free pair of neutral magnesium and molybdenum atoms, lowest electronic state found, relative to the separate atoms; scalar-relativistic CCSD(T) (remark: not checked against measurements); pair interaction energy at an interatomic distance of 1.3 Å: 29.14 eV; pair interaction energy at an interatomic distance of 1.4 Å: 19.90 eV; pair interaction energy at an interatomic distance of 1.5 Å: 14.03 eV; pair interaction energy at an interatomic distance of 1.6 Å: 10.27 eV; pair interaction energy at an interatomic distance of 2 Å: 2.642 eV; pair interaction energy at an interatomic distance of 2.2 Å: 1.044 eV
free-standing (100) slab of polar orthorhombic (Pca21) ZrO2 with 6 cation layers, polar axis c, with 3 H2O taken up on each face per 26 Å² cell; PBEsol on r²SCAN+rVV10 geometries (remark: not checked against measurements; some molecules are loosely bound and turn easily; sensitive to the arrangement of H); vacuum-level difference ΔE_vac between the two sides (absolute value): 0.04 eV
self-adatom on bcc Mo(111), ideal cut; RPBE (remark: not checked against measurements; this ideal face wouldn't be stable in equilibrium); energy of formation relative to the bulk: 0.09 eV
antimony-doped wurtzite GaN (8.33% of cation sites), stress-free, one quasi-random Ga44Sb4N48 cell; DFT-HSE06 (remark: this method missed its lab check); theoretical E_g (counting any defect levels): 1.48 eV
monoclinic gallium oxide, V_Ga defect, charge 0, spin 1/2, on the Ga site with 4 O at a mean 1.84 Å, about C1 symmetry, nucleus: Ga with 4 O at 1.80 to 1.99 Å, 2.76 Å from the atom with the most spin; DFT-HSE06 (remark: this charge is never the stable one; the isotropic part lacks core polarization); principal value of A(⁶⁹Ga) closest to zero: -24.7 MHz; ⁶⁹Ga A-tensor eigenvalue of intermediate magnitude: -27.5 MHz; ⁶⁹Ga principal hyperfine coupling constant (largest in magnitude): -30.2 MHz
GaN (P63mc), wurtzite structure, in shear on (11-22) along [11-2-3], other stresses relaxed; DFT-r2SCAN; min. Ga-N distance at max. stress (neighbors defined at zero strain): 1.93 angstrom; maximum Ga–N bond length at peak stress (bonds as defined in the unstrained crystal): 2.01 angstrom
amorphous In-Ga-Zn oxide (In:Ga:Zn = 3:1:1), Zn atom (bonded to 4 O; to 5 O without the defect; 2.21 Å from the defect) at an O vacancy (charge +2; the missing O was bonded to 1 In and 3 Zn; nearest metals Zn at 2.2 Å, Zn at 2.6 Å, In at 2.7 Å, Zn at 2.7 Å and Zn at 3.3 Å); DFT-r2SCAN (remark: not checked against measurements; a learned potential made the glass; without the cell's charged background, about 0.2 eV higher per unit of positive charge; with the core hole its sign may differ); initial-state Zn 1s core-level binding energy shift relative to the Zn average in the defect-free film: 0.34 eV; initial-state Zn 1s core-level binding energy shift relative to the same atom in the defect-free structure: 0.29 eV
amorphous In-Zn oxide (In:Zn = 1:3), Zn atom (bonded to 4 O; 3.00 Å from the defect) at an O vacancy holding one H (charge +1; as H on metal; the missing O was bonded to 2 In and 2 Zn; nearest metals Zn at 1.8 Å, In at 2.2 Å, In at 2.4 Å, Zn at 2.6 Å and Zn at 3.0 Å); LAK on r²SCAN geometries (remark: such values missed their lab check; a learned potential made the glass); electric quadrupole interaction constant C_Q(⁶⁷Zn): 23.5 MHz
cleavage of the ZrFCl2–Cl bond in gas-phase ZrFCl3; CCSD(T)//ωB97X-D3(BJ) (remark: not checked against measurements); bond cleavage energy at 0 K: 4.94 eV
the gas-phase dissociative electron attachment e⁻ + SiHFBr → SiFBr + H⁻; ωB97M-V//ωB97X-D3(BJ) (remark: not checked against measurements); 0 K thermochemical threshold energy: 0.97 eV
a-SiCN:H (21 at.% H, Si46N32C26H28), reaction Si-N + HF → Si-F + H-N of one molecule with one Si-N bond, at one 1.77 Å bond picked for a low transition state, with the attacked Si bonded to 1 H and 3 N, and the leaving N to 3 Si at angles of 113° and 116° to the bond, in the product; r²SCAN+rVV10 (remark: the glass is a bond-switching model); interatomic distance from the attacked Si center to the leaving-group N: 2.96 angstrom; d(Si–F) between the attacked atom and the F from the molecule: 1.62 angstrom; distance between the F of the molecule and the transferred H: 2.71 angstrom; N(leaving)–H(transferred) distance: 1.02 angstrom
one Cu atom on substrate-free graphene with a V_6 hole (one C6 ring removed) and one F attached to each of its 6 rim atoms, at the transition state for passing through; r²SCAN+rVV10; atom-to-midplane distance of the sheet: 0.72 angstrom; electrons lost by Cu according to Bader charge analysis: 0.86 e; atomic moment of copper by Hirshfeld analysis: 0.29 Bohr magnetons; net magnetic moment (spin): 1 Bohr magnetons; minimum Cu–F distance: 1.92 angstrom; minimum Cu–C distance: 1.93 angstrom
initially clean Si(100)-p(2×2) with buckled dimers after adsorption of 16.9 F atoms per nm², reaction 1/2 F2(g) → F(surface), 1.18 nm² cell; r²SCAN+rVV10 (remark: this method missed its lab check on metals; a rebuilt layer, which a real surface needn't reach); ΔE_r averaged over coverage from 0 to this value: -4.52 eV; average reaction energy from 13.5 per nm² to this coverage: -4.42 eV
hydroxylated (0001) surface of α-Al2O3 at a bridging OH coverage of 15.3 nm⁻², band of the skeletal bend at CH bonded to two C and Hf (mixed with the skeletal bend at Hf bonded to six C and four O; bend of CH bonded to two C and Hf; the higher in wavenumber of 2 such; one mode per cell) at the reacting site after the step O-H* + Hf(MeCp)2Me(OMe) → O-Hf(MeCp)2(OMe)* + CH4, 1.4 nm² cell; rev-vdW-DF2 (remark: such values missed their lab check in r2SCAN+rVV10; the product may have lower forms); harmonic frequency ω: 845 cm⁻¹
InGaZnO4 in a low-density amorphous state at 5.24 g/cm³, O atom (neighbours Ga at 1.82 Å (which has 4 O), Ga at 1.85 Å (4 O), In at 2.29 Å (5 O)), defect-free, quenched sample 3, 1 eV broadening, energy scale calibrated to ZnO's measured peak; r²SCAN with half a core hole (remark: such values missed their lab check; a learned potential made the glass); O K-edge XANES onset energy at σ = 0.25 Mb: 532.26 eV; O K-edge XAS intensity-weighted average energy (IWAE, 528–548 eV): 539.08 eV; O K-edge XANES peak energy (peak 1 of 3): 534.7 eV; energy of the 2nd of 3 maxima in the oxygen K-edge X-ray absorption spectrum: 537.4 eV; O K-edge absorption peak energy (3rd of 3 peaks): 547.0 eV
β-Si3N4(0001) with 6.0 NH2 and 6.0 NH per nm², after replacing 4.0 NH2 per nm² by F, removal of one surface atom as SiF4(g), 1.50 nm² cell; r²SCAN+rVV10 (remark: not checked against measurements; an upper bound); removal energy at the easiest site found, with any ligands taken from the surface: 12.90 eV
Bi monomer on Cu(100), unreacted with the surface; DFT-PBEsol (remark: the same calculation in r2SCAN+rVV10 missed its lab check); single-atom adsorption strength relative to the gas-phase atom (higher = more strongly bound): 3.66 eV
initially bare NiAl(110), after adsorbing 8.7 N per nm², 0.92 nm² cell; r²SCAN+rVV10 (remark: a rebuilt layer, which a real surface needn't reach; r2SCAN+rVV10's magnetism here may be an artefact; this coverage is unstable against its neighbours, or a lower structure was missed); mean Bader charge (added N bonded to 2 Al and 2 Ni, with at least one of those over 0.6 Å above it): -1.88 e; mean N-Ni bond length (added N bonded to 2 Al and 2 Ni, with at least one of those over 0.6 Å above it): 1.954 Å; mean N-Al bond length (added N bonded to 2 Al and 2 Ni, with at least one of those over 0.6 Å above it): 1.854 Å
TiB2 (P6/mmm), H migration by the interstitial mechanism, at the highest saddle for diffusion within the (001) plane, H next to 2 B and 2 Ti; DFT-r2SCAN (remark: rough, from a coarse k-mesh); Ω_rel: 2.6 Å3
monoclinic (P21/c) ZrO2 with Sc on 3.12% of the cation sites and Ta on 3.12% of the cation sites, stress-free, one quasi-random Zr30ScTaO64 cell; DFT-r2SCAN (remark: not checked against measurements); average high-frequency dielectric constant ε_∞: 4.87
amorphous In-Ga-Zn oxide (In:Ga:Zn = 4:1:1), In atom (bonded to 5 O; 3.73 Å from the defect) at an O vacancy holding one H (charge +1; as H on metal; the missing O was bonded to 2 In and 2 Ga; nearest metals Ga at 1.8 Å, Ga at 2.0 Å, In at 2.3 Å, In at 2.4 Å and Ga at 3.4 Å); LAK on r²SCAN geometries (remark: such values missed their lab check, which had only other elements; a learned potential made the glass); C_Q(¹¹⁵In): -218 MHz
reaction Rh(C2H4)2(acac)(g) + 3/4 CH3OH(g) → Rh(s) + 2 C2H4(g) + 3/2 C2H2(g) + 11/4 CO(g) + 7/2 H2(g), acac: acetylacetonate; RPBE//rev-vdW-DF2 (remark: this method missed its lab check, putting depositions too far uphill); electronic energy of reaction: 6.89 eV; free energy change of the reaction at 200 °C, 1 bar of each gas: 0.25 eV; free energy change of the reaction at 300 °C, 1 bar of each gas: -0.90 eV; free energy change of the reaction at 400 °C, 1 bar of each gas: -2.05 eV
reaction Sc(cyclo[CCHCHCHCH])CpCl* → ScCpCl* + cyclo[CCHCHCHCH]* on Al/Sc-terminated Al3Sc(111); RPBE//rev-vdW-DF2; activation energy (E_a) relative to the adsorbed reactant state: 0.49 eV
gas-phase electron-impact dissociative ionization MnI(CO)5 + e⁻ → CO⁺ + MnI(CO)4 + 2e⁻; PBE0-D3(BJ)//ωB97X-D3(BJ) (remark: not checked against measurements); 0 K thermochemical threshold energy: 15.34 eV